According to r2SCAN+rVV10, a shorted capacitor of polar (Pca21) Hf0.5Zr0.5O2 (111) between Ru(0001) electrodes (6 cation planes thick, ordered alloy, hcp Ru strained to fit the film, abrupt single-domain model, polarization counted from cubic fluorite, with W in place of the metal of the electrode's first plane at its top interface) (remark: not checked against measurements) has a difference between the polarities in the two interfaces' mean electron barrier (polarized up minus down) of -0.30 eV, an energy difference between the polarities (polarized up minus down) of 0.04 J/m² and a voltage on the top electrode that makes both polarities equally stable (to first order) of -0.07 V. According to DFT (PBEsol), a Mn cluster with 2 atoms on θ-TaN(0001), the next N sites being fully occupied by NH (adsorbed without reacting with the surface) (remark: the same calculation in r2SCAN+rVV10 missed its lab check; rests on an intact structure that is metastable against reacting with the surface; an idealized termination) has an energy of the heaped or upright form less the flat-lying form of 1.13 eV. According to DD-r2SCAN, carbon replacing oxygen neighboring a potassium interstitial (C_O–K_i) in alpha-quartz silica (spin-polarized, total moment 1 μB at charge state +2 and 2 μB at charge state +1, not the lowest-energy structure but a metastable one at charge state +1) (remark: it has rearranged away from the named sites) has a transition level above valence band (+2/+1) of 3.01 eV and a transition level below conduction band (+2/+1) of 7.57 eV. According to PBEsol ΔSCF on r2SCAN+rVV10 geometries, a C atom (bonded to 3 H and O; one of 4 alike) of intact adsorbed Sn(OMe)4 on bare Cu(111) slab (surface coverage 1.14 nm⁻²) (remark: not checked against measurements; partly dissociated, with a bond stretched by over 18%; the hole is probably overscreened in this small cell; a charge-transfer final state, so the main line may lie higher) has a core-level C 1s binding-energy shift (relative to C bonded to 3 H and O in gaseous Sn(OMe)4, after adding the adsorbate-free surface's work function) of -0.89 eV. At the r2SCAN+rVV10 level, the etch step Cl2(g) → Cl (on a further Si) + Cl (on a further Si), with the surface's Si-Si and Si-Si parted, and Si-H formed (the first reaction of Cl2 near the Si-Si back bond of (*Si)2SiCl2; once the site has reacted with 1 HCl) on (111) surface of silicon with one H atop every top-layer Si atom (periodic surface cell, 1.15 nm² in area) (remark: not checked against measurements) shows an adsorption energy before reaction (negative if bound) of -0.25 eV and a reaction energy (from the separated reactants to the product) of -1.01 eV. At the r2SCAN on HSE06 geometries level, titanium replacing hafnium neighboring yttrium replacing zirconium (TiHf–YZr) in ordered Hf0.5Zr0.5O2 (Pc, monoclinic) (polar orthorhombic phase, Hf and Zr in alternate (001) planes, charge 0, spin 1/2, about C1 symmetry, nucleus: O with 2 Hf at 2.02 to 2.19 Å and 1 Zr at 2.16 Å, 4.96 Å from the atom with the most spin) (remark: a lower, rearranged state exists; in a test radical the isotropic part was over 25% off the all-electron value) shows an isotropic ¹⁷O hyperfine coupling a of -6.09 MHz and an axial ¹⁷O hyperfine coupling b (A∥ = a + 2b) of -5.31 MHz. At the CCSD(T)//ωB97X-D3(BJ) level, the gas-phase dissociative electron attachment e⁻ + ZrCl3(O2CH) → ZrCl2(O2CH)⁻ + Cl (remark: not checked against measurements; a ground state's spin is unsure) shows a thermochemical threshold energy at 0 K of 3.58 eV. According to rev-vdW-DF2, MoF5_ad on the Si termination of tetragonal MoSi2(112) already bearing Cl adatoms at an areal density of 6.5 nm⁻² (slab area 1.24 × 10⁻¹⁴ cm² per cell) (remark: this method missed its lab check on clean surfaces; the surface itself rearranges; the layer rearranges into a higher form than its reference, and a lower one may exist; may include a further rebuilding of the surface) has an adsorption energy (negative if bound) of -1.20 eV.